DFT results

Task: estimate the r2SCAN+rVV10 result for amorphous Sn–Ge–Te–Se (14 at.% Sn, 23 at.% Ge, 32 at.% Te and 31 at.% Se) (remark: a learned potential made the glass).
Answer: density 5.225 g/cm³, Young's modulus 20.520 GPa, mean coordination 2.757, mean bond length 2.647 Å and formation energy -0.126 eV/atom

Task: estimate the r2SCAN+rVV10 result for amorphous C95H5 at 3.084 g/cm³ (remark: a learned potential made the glass; the glass is under strong stress).
Answer: harmonic heat capacity (100 K) 0.0518 J/(g K), harmonic heat capacity (150 K) 0.155 J/(g K), harmonic heat capacity (200 K) 0.300 J/(g K), harmonic heat capacity (250 K) 0.469 J/(g K), harmonic heat capacity (300 K) 0.644 J/(g K) and harmonic heat capacity (400 K) 0.967 J/(g K)

Q: What does r²SCAN give for amorphous Si-Al-O-N (cation ratio Si:Al = 55:45, N/(N+O) = 0.42) (remark: a learned potential made the glass)?
A: The static dielectric constant is 7.117.

Task: estimate the HSE result for the hydrogen interstitial in amorphous aluminum-hafnium-oxygen (25 at.% Al, 12.5 at.% Hf and 62.5 at.% O) (mean over sites) (remark: this method missed its lab check; a learned potential made the glass; only 2 of 12 sites gave a value).
Answer: vertical level above valence band (charge 0 to -1) 5.14 eV and vertical level below conduction band (charge 0 to -1) 0.57 eV

Task: estimate the r2SCAN+rVV10 result for amorphous Si₀.₅Al₀.₄Ge₀.₁Ox (remark: a learned potential made the glass).
Answer: mean Born charge (Al) 2.73 e, mean Born charge (Ge) 3.15 e, mean Born charge (O) -1.68 e and mean Born charge (Si) 3.23 e

Task: estimate the r2SCAN+rVV10 result for amorphous La₀.₇₁Ti₀.₁₅Y₀.₁₄Ox (remark: a learned potential made the glass).
Answer: harmonic heat capacity (500 K) 0.416 J/(g K) and harmonic heat capacity (600 K) 0.425 J/(g K)

Q: What does r2SCAN with HSE06's shift give for amorphous titanium silicon zirconium germanium oxide (Si/(Ti+Si+Zr+Ge) = 0.21, Zr/(Ti+Si+Zr+Ge) = 0.17, Ge/(Ti+Si+Zr+Ge) = 0.06) (remark: a learned potential made the glass)?
A: The computed Tauc gap is 4.246 eV and the refractive index at 633 nm is 2.103.

Task: estimate the r2SCAN+rVV10 result for amorphous Si58Ca23B12Al7 oxide (remark: a learned potential made the glass).
Answer: density 2.535 g/cm³, Young's modulus 67.652 GPa, mean coordination of the cations 4.409, mean bond length 1.866 Å and formation energy -3.039 eV/atom

Task: estimate the r2SCAN+rVV10 result for amorphous Ag–Si–S (8 at.% Ag, 29 at.% Si and 63 at.% S) (remark: a learned potential made the glass; this method failed its lab check; its conductivities tend to be low).
Answer: Allen-Feldman thermal conductivity at 300 K 0.301 W/(m K) and thermal diffusivity at 300 K 0.206 mm²/s

Q: What does r²SCAN give for amorphous Zr₀.₅₇Mg₀.₄₃Ox (remark: a learned potential made the glass)?
A: The static dielectric constant is 18.167.

Q: What does r2SCAN+rVV10 give for amorphous Si₀.₇₄Mg₀.₂P₀.₀₆Ox (remark: a learned potential made the glass; the cells have voids; this method failed its lab check; its conductivities tend to be low)?
A: The Allen-Feldman thermal conductivity (600 K) is 1.11 W/(m K).

Q: What does a learned potential give for amorphous Si₀.₄₉Y₀.₃₇La₀.₁₄Ox?
A: The density is 4.084 g/cm³, the number density is 71.811 atoms/nm³ and the mean coordination of the cations is 5.480.

Q: What does r2SCAN+rVV10 give for amorphous Zr₀.₇₃La₀.₂₁Ti₀.₀₆Ox (remark: a learned potential made the glass; this method failed its lab check; its conductivities tend to be low)?
A: The Allen-Feldman thermal conductivity at 300 K is 0.901 W/(m K) and the thermal diffusivity at 300 K is 0.376 mm²/s.

Task: estimate the r2SCAN+rVV10 result for amorphous silicon zirconium tellurium oxide (Si/(Si+Zr+Te) = 0.35, Zr/(Si+Zr+Te) = 0.15) (remark: a learned potential made the glass).
Answer: electronic dielectric constant 3.56 and static dielectric constant 13.8

Task: estimate the r2SCAN+D3 result for amorphous Ge–Sb–S (25 at.% Ge, 23 at.% Sb and 52 at.% S) (remark: a learned potential made the glass).
Answer: formation energy -0.183 eV/atom

Q: What does r²SCAN give for amorphous Fe–Ni–Mo–Si–B (68 at.% Fe, 10 at.% Ni, 4 at.% Mo, 2 at.% Si and 16 at.% B) (remark: a learned potential made the glass; this method failed its lab check)?
A: The vibrational thermal conductivity at 300 K is 0.89 W/(m K).